When a Fe dopant on an Ir site (FeIr) in Zn3AuRhIrZr3 (P3) (1 of 6 replaced) is calculated with DFT (PBEsol), the energy of substitution is 1.4 eV. We ran DFT (PBEsol) on a Li dopant on an Al site (LiAl) in purple plague (AuAl2) (1 of 32 replaced) (remark: doubtful) and found that its mean density of states in a window of roughly ±0.4 eV centred on EF is 0.348 states/eV per atom. We ran WC on a (110)-oriented surface of ZnAgYLa (P4mm) (5.1 Å thick film) and found that its E_vac − EF is 2.3 eV. When Co2TaTi (P4/mmm) is calculated with DFT (PBEsol), the ΔEf is -0.3 eV per atom. We ran DFT (r2SCAN) on a Zn dopant on a Pd site (ZnPd) in CuPd2Mg (P4/mmm) (1 of 16 replaced) and found that its lattice parameter along the a axis is 4.034 angstrom, its lattice constant c is 3.503 angstrom, its ⟨dNN⟩ (dopant site, 14-fold coordination) is 2.836 angstrom and its change in average atomic volume is 0.368 %. When a 2D slab of ReTl2Br6 (C2/m) (2-layer) is calculated with SCAN (remark: not the ground state), the conduction band minimum below the vacuum level is 4.7 eV. We ran hybrid DFT (HSE06) on CaMnOS (Cmc21) (remark: not the ground state) and found that its lattice parameter along the a axis is 3.784 angstrom, its b-axis length is 13.58 angstrom and its lattice constant c is 5.792 angstrom. When the (11-20) surface of FeCo2Ni4 (R3m) (3.7 Å film) is calculated with DFT (PBEsol), the magnetization M is 1.4 μB per atom. We ran DFT (r2SCAN) on a Ni dopant on a Fe site (NiFe) in FeCrLaP2 (I-4m2) (1 of 5 replaced) and found that its mean density of states in a window of roughly ±0.4 eV centred on EF is 0.492 states/eV per atom, its spin polarization P close to the Fermi level is -6.55 %, its net magnetic moment of the simulation cell (spin only) is 16.98 μ_B and its highest spin moment of any atom is 2.018 μ_B. We ran PET-MAD-S 1.6 (machine-learned potential) on In substituting for Pb in Na2Pb2S3 (P-1) (1 in 10) and found that its energy of substitution is 0.5 eV. When a thin (100)-oriented layer of InAg2Mg2 (thickness ≈ 8 Å, indices referred to the ordered cell, Hg substituted for the outermost Ag) is calculated with LDA (VWN) (remark: doubtful), the mean density of states in a window of roughly ±0.2 eV centred on EF is 0.398 states/eV per atom. We ran DFT (PBEsol) on C substituting for N in ScZrN2 (R-3m) (1 in 14) and found that its energy of substitution is 2.3 eV. We ran HSE12 on a (010)-oriented surface of In2CdCu2Se5 (Cm) (8.3 Å thick film) and found that its conduction band minimum below the vacuum level is 4.1 eV. When CoSr3C3P2N (Pm) is calculated with SevenNet-l3i5 (machine-learned potential), the mean atomic volume is 22 Å^3/atom. When the (110) surface of SrPbSe2 (P4/mmm) (9.2 Å film) is calculated with DFT (r2SCAN) (remark: doubtful), the surface energy is 0.3 J/m². When a Bi dopant on a Se site (Bi_Se) (next to 1 Mo and 2 V) in VMoSe4 (Pmma) (1 of 16 replaced) is calculated with OFR2, the mean density of states in a window of roughly ±0.4 eV centred on EF is 0.479 states/eV per atom, the spin polarization P close to the Fermi level is -14.07 %, the net magnetic moment of the simulation cell (spin only) is 4.242 μ_B and the highest spin moment of any atom is 1.107 μ_B. When calcium molybdate (P4/nbm) is calculated with DFT (PBEsol), the VRH shear modulus G is 32.19 GPa, the polycrystalline Young's modulus (Hill) is 85.52 GPa, the single-crystal elastic constant C11 is 124.0 GPa, the single-crystal elastic constant C12 is 38.11 GPa, the single-crystal elastic constant C13 is 68.85 GPa and the single-crystal elastic constant C33 is 176.0 GPa. When CaMoO4 (I41/a) is measured, the Young's modulus is 103 GPa. When CaMoO4 (powellite, I41/a) is measured, the shear modulus is 39.9 GPa (single crystal, 298 K, isotropic average). We ran DFT (r2SCAN) on a (10-10)-oriented surface of ordered PbSn2S1.5Se1.5 (P-3m1) (7.2 Å thick film) and found that its surface energy is 0.2 J/m². We ran DFT (r2SCAN) on an Y dopant on a Ba site (YBa) (10-fold site) in Ba4OBr6 (P6_3mc) (1 of 16 replaced) and found that its net magnetic moment of the simulation cell (spin only) is 1 μ_B. We ran BEEF-vdW on a (100)-oriented surface of Pt4V (I4/m) (9.2 Å thick film) and found that its mean density of states in a window of roughly ±0.2 eV centred on EF is 0.905 states/eV per atom. We ran DFT (PBEsol) on a 2D slab of gallium trichloride (remark: doubtful: two programs disagree under PBEsol) and found that its calculated energy band gap is 4.0 eV. When a neutral native F interstitial (F_i) in OsRb2F6 (Fm-3m) (supercell size: 36 atoms, reference: pure elements) is calculated with vdW-DF-cx (remark: doubtful: it includes the strain energy of another functional's geometry), the E_f is -1.5 eV. When a (100)-oriented surface of TaHfSi (P4/nmm) (11.3 Å thick film) is calculated with hybrid DFT (HSE06), the E_vac − EF is 4.3 eV. When Cu2ZrSi2 (I4/mmm) is calculated with SevenNet-0 (machine-learned potential), the lowest ω_opt(Γ) (< 0 if imaginary) is 112.6 cm^-1. When Al2In3BAs6 (Cm) is calculated with SOGGA11, the ΔEf is -0.2 eV per atom. We ran HSE12s on a (11-20)-oriented surface of Al2In2NP3 (P3m1) (3.8 Å thick film) and found that its ionization potential is 6.3 eV. When a (110)-oriented surface of NbHf2CN2 (I4mm) (9.0 Å thick film) is calculated with DFT (PBEsol), the E_vac − EF is 2.9 eV. We ran PET-MAD-S 1.6 (machine-learned potential) on RaAgSF (P4/nmm) and found that its VRH shear modulus G is 18.01 GPa, its polycrystalline Young's modulus (Hill) is 48.17 GPa, its single-crystal elastic constant C11 is 86.32 GPa, its single-crystal elastic constant C12 is 27.26 GPa, its single-crystal elastic constant C13 is 39.60 GPa and its single-crystal elastic constant C33 is 60.74 GPa. When ordered Cd0.25Zn0.75S0.25Te0.75 (Cm) is calculated with DFT (r2SCAN), the harmonic average of the effective mass of holes over crystal directions is 0.252 m0. We ran revTPSS on MoOI4 (P1) and found that its mean density of states in a window of roughly ±0.4 eV centred on EF is 0.553 states/eV per atom. We ran r2SCAN+SOC on HgCu2GeS3Te (Cm) (remark: doubtful: it includes the strain energy of another functional's geometry) and found that its ΔEf is -0.3 eV per atom. We ran SevenNet-l3i5 (machine-learned potential) on AlGa2Fe6 (C2/m) and found that its lowest ω_opt(Γ) (< 0 if imaginary) is -28.41 cm^-1.